{"formula": "Ru3Ge5As2", "sg": "#217", "xc": "r2SCAN meta-GGA", "crystal density [g/cm³]": 8.35, "formation energy with respect to competing phases [meV atom⁻¹]": 77, "cohesive energy per atom [eV/atom]": 4.62, "density of states at the Fermi level [per eV per atom]": 0.25}
{"formula": "LaNi2Si2 (lanthanum nickel silicide)", "sg": "#139", "xc": "r²SCAN+rVV10", "crystal density [g/cm³]": 6.46, "cohesive energy per atom [eV/atom]": 5.42, "density of states at the Fermi level [per eV per atom]": 0.475}
{"formula": "Hf2Ge3Te", "sg": "#63", "xc": "r²SCAN+rVV10", "crystal density [g/cm³]": 9.61, "formation energy with respect to competing phases [meV atom⁻¹]": -2, "cohesive energy per atom [eV/atom]": 5.33, "density of states at the Fermi level [per eV per atom]": 0.21}
{"formula": "CaLa2PtGe2 (calcium lanthanum platinum germanide)", "sg": "#62", "xc": "r2SCAN meta-GGA", "crystal density [g/cm³]": 6.87, "formation energy with respect to competing phases [meV atom⁻¹]": 41, "cohesive energy per atom [eV/atom]": 4.90}
{"formula": "ScZrN2 (scandium zirconium nitride)", "sg": "#166", "xc": "r2SCAN meta-GGA", "crystal density [g/cm³]": 5.82, "formation energy with respect to competing phases [meV atom⁻¹]": 11, "cohesive energy per atom [eV/atom]": 6.92, "density of states at the Fermi level [per eV per atom]": 0.24}
{"formula": "Zr-Cu-Au-Sn compound ZrCuAuSn", "sg": "#186", "xc": "r2SCAN meta-GGA", "crystal density [g/cm³]": 10.48, "formation energy with respect to competing phases [meV atom⁻¹]": 64, "cohesive energy per atom [eV/atom]": 4.44, "density of states at the Fermi level [per eV per atom]": 0.17}
{"formula": "Ca2Sb", "sg": "I4/mmm", "experiment": "Ca2Sb (I4mm): density = 3.65 g/cm³ (single crystal)", "xc": "DFT (PBE)", "crystal density [g/cm³]": 3.51, "formation energy with respect to competing phases [meV atom⁻¹]": -6, "cohesive energy per atom [eV/atom]": 3.06, "density of states at the Fermi level [per eV per atom]": 0.20}
{"formula": "weberite (Na2MgAlF7)", "experiment": "density = 2.96 g/cm³ (weberite)", "xc": "r2SCAN meta-GGA", "crystal density [g/cm³]": 2.99, "formation energy with respect to competing phases [meV atom⁻¹]": -4, "cohesive energy per atom [eV/atom]": 4.82}
{"formula": "CuGaI4 (copper gallium iodide)", "sg": "#82", "xc": "r²SCAN+rVV10", "crystal density [g/cm³]": 5.04, "formation energy with respect to competing phases [meV atom⁻¹]": -27, "cohesive energy per atom [eV/atom]": 2.62}
{"formula": "ThNi2Si2 (thorium nickel silicide)", "sg": "#139", "experiment": "density = 8.49 g/cm³ (ThCr2Si2 type, X-ray density, X-ray diffraction)", "xc": "r2SCAN meta-GGA", "crystal density [g/cm³]": 8.54, "formation energy with respect to competing phases [meV atom⁻¹]": 14, "cohesive energy per atom [eV/atom]": 5.77, "density of states at the Fermi level [per eV per atom]": 0.51}
{"formula": "B2 UBi", "experiment": "UBi (sodium chloride structure, Fm-3m): density = 11.52 g/cm³", "xc": "r²SCAN+rVV10", "crystal density [g/cm³]": 13.25, "formation energy with respect to competing phases [meV atom⁻¹]": 92, "cohesive energy per atom [eV/atom]": 4.53, "density of states at the Fermi level [per eV per atom]": 0.40}
{"formula": "YCo2B2 (yttrium cobalt boride)", "sg": "#139", "xc": "r²SCAN+rVV10", "crystal density [g/cm³]": 6.51, "cohesive energy per atom [eV/atom]": 5.92, "density of states at the Fermi level [per eV per atom]": 0.30}